Crystal	System	Functional	Remark	Mean Bader charge per cation in cation plane 1 [e]	Mean Bader charge per cation in cation plane 2 [e]	Mean Bader charge per cation in cation plane 3 [e]	Mean Bader charge per cation in cation plane 4 [e]	Mean Bader charge per cation in cation plane 5 [e]	Mean Bader charge per cation in cation plane 6 [e]
a shorted capacitor of polar (Pca21) Hf0.5Zr0.5O2 (001) between Mo(110) electrodes	8 cation planes thick, ordered alloy, bcc Mo strained to fit the film, single domain, polarization counted from cubic fluorite, with Si in place of all the outermost cations at its top interface, polarized toward the top interface, planes counted from the interface that the polarization points away from	r²SCAN+rVV10	not checked against measurements; an interface reacted	2.43	2.67	2.67	2.67	2.67	2.67